{"formula": "Ti₈ScPb₇O₂₄", "sg": "#99", "xc": "r²SCAN", "energy of formation [eV per atom]": -2.64}